First-principles data

Compound; Case; Method; Remark; Result
GaN (0001) face bearing NH3 on one in four first-layer Ga atoms and NH2 on all the others, once it has adsorbed 5.7 HCl/nm²; 1.05 nm² slab cell; HSE06//r2SCAN+rVV10; "a rebuilt layer, which a real surface needn't reach; the polar slab has an unscreened field"; "Ev of the slab's upper half relative to E_vac -6.76 eV; CBM of the slab's upper half vs. vacuum -2.79 eV"
gallium phosphide; defect pair of a nitrogen substitutional on phosphorus and a magnesium substitutional on gallium, charge -1, atom: Mg with 1 N at 2.11 Å and 3 P at 2.52 Å, part of the defect; DFT (r2SCAN); -; net Bader charge on Mg in the ground state 1.58 e
HfO2/SiO2 on Si0.5Ge0.5(001) strained to Si; "Si atom (bonded to 1 O at 1.65 Å, 1 Cl at 2.07 Å, 1 Si at 2.31 Å and 1 Ge at 2.32 Å; bonded to the added Cl; 0.8 Å into the Si0.5Ge0.5 from the Si0.5Ge0.5/SiO2 interface at the channel's upper face) at a Si dangling bond (backed by one Ge, one O and one Si) with added Cl (charge 0; 0.2 Å into the Si0.5Ge0.5 from the Si0.5Ge0.5/SiO2 interface at the channel's upper face) in a stack"; PBEsol ΔSCF on HSE06 geometries; "atoms' shifts narrowly missed their lab check; one small model of the interface; the alloy is an ordered stand-in; the frozen core made Si's shifts 12% too large in test molecules"; "Si 2p CLS vs. the same atom with the defect absent 0.64 eV; Si 2p initial-state shift referenced to the same atom without the defect 0.70 eV; final-state (screening) contribution to the Si 2p binding energy shift relative to the same atom in the defect-free structure -0.06 eV"
4H-silicon carbide; defect pair of a vanadium substitutional on silicon and a gallium substitutional on silicon, global-minimum configuration found for each charge state; hybrid DFT (HSE06); "the pair may not be bound; not checked against measurements"; "(2−/−) level relative to the valence band maximum 2.60 eV; pressure coefficient of ε(-1/-2) − EV 17 meV/GPa; pressure dependence of the (-1/-2) level depth below EC, d(EC − ET)/dP -15 meV/GPa"